{"formula": "chalcopyrite AgAlTe₂", "case": "-0.8% biaxial strain in the (001) plane", "xc": "DFT-PBE", "mean electron effective mass [electron masses]": 0.10}